DFT results

At the PBEsol level, MgZn3O4 (P3m1) (-0.5% biaxial strain in the (11-20) plane) shows a mh* (harmonic average over directions) of 0.615 m_0, an energy difference ΔE with respect to the unstrained lattice of 0.394 meV/atom and an average in-plane stress (tensile positive) of -0.912 GPa.
At the PBEsol level, orthorhombic Li2NaO2Rb (Pmn2_1) shows a mh* (harmonic average over directions) of 1.803 m_0.